Calculated properties

Within HSE06, W substituting for Nb in SrNbIr (P4/nmm) (1 in 8) is found to have a D(E) averaged from about 0.4 eV below to about 0.4 eV above EF of 0.583 states/eV per atom.
Se substituting for P (site 3 of 3) in Al7N4P3 (Cm) (1 in 6) was studied in PBEsol, where its substitutional energy equals 0.32 eV.
Ca3FeN3 (Cmcm) was studied in HSE06 (remark: doubtful), where its calculated band gap Eg equals 1.16 eV.
Within HSEsol, a (010) slab of InGa2P2Sb (Imm2, #44) (t_film = 8.2 Å) (remark: doubtful: it includes the strain energy of another functional's geometry) is found to have a surface energy per unit area of 0.69 J/m².
Within r2SCAN, ScSbSe (P4/nmm, #129) is found to have a lattice constant a of 4.051 Å, a lattice parameter c of 8.456 Å, a mass density of 5.880 g/cm3, a mean NN distance of 2.780 Å and an average distance from Se to its 5 nearest neighbors of 2.901 Å.
Within optB88-vdW, boron replacing silicon (site 1 of 3) in Sn2Si3Ge5 (Cm, #8) (1/9 substitution) is found to have a calculated E_gap (HOMO-LUMO) of 0.000 eV.
Within HSE06, double perovskite Sr2CrNbO6 (remark: not the ground state) is found to have an atomic volume of 12.2 Å³/atom.
A sheet of Li2PtBr6 (P-31m, #162) (3 layers thick) was studied in rVV10, where its E_vac − E_CBM equals 5.44 eV.
Fe2NiPt4In (Fmmm, #69) was studied in r2SCAN, where its mass density equals 15.14 g/cm3, its mean NN distance equals 2.649 Å, its lattice constant a equals 7.540 Å, its b-axis length equals 7.858 Å, its lattice parameter c equals 15.78 Å and its average distance from Fe to its 12 nearest neighbors equals 2.718 Å.
Sc2Co3Cu2Au2 (Fmm2, #42) was studied in r2SCAN, where its mass density equals 9.984 g/cm3, its mean NN distance equals 2.543 Å, its lattice constant a equals 4.781 Å, its b-axis length equals 13.11 Å, its lattice parameter c equals 8.363 Å and its average distance from Cu to its 13 nearest neighbors equals 2.827 Å.
Antimony replacing sulfur (site 1 of 2) in tin monosulfide (P4/m, #83) (1/16 substitution) was studied in rVV10, where its calculated largest gap near EF equals 0.263 eV and its calculated E_gap (HOMO-LUMO) equals 0.000 eV. Experimentally, undoped SnS (Pnma) has a band gap of 1.09 eV.
The (001) surface of LaZr2Sn (Cmcm) (8.8 Å film) was studied in PET-OMat-S (machine-learned potential), where its surface energy per unit area equals 1.21 J/m².
2H-CrS2 (P63/mmc) was studied in DD-RSH-CAM, where its calculated largest gap near EF equals 0.857 eV and its calculated E_gap (HOMO-LUMO) equals 0.857 eV.
Within PBEsol, zinc replacing aluminum in MgCu6Al (P-6m2, #187) (1/6 substitution) is found to have a D(E) averaged from about 0.4 eV below to about 0.4 eV above EF of 0.299 states/eV per atom.
Within MS1, a (001) slab of RhPt2Bi4 (C2/m, #12) (t_film = 12.1 Å) is found to have a D(E) averaged from about 0.2 eV below to about 0.2 eV above EF of 0.576 states/eV per atom.
Within r²SCAN+D3(BJ), sulfur replacing arsenic (site 2 of 3) in In6As5Sb (P-1, #2) (1/10 substitution) is found to have a D(E) averaged from about 0.4 eV below to about 0.4 eV above EF of 0.391 states/eV per atom.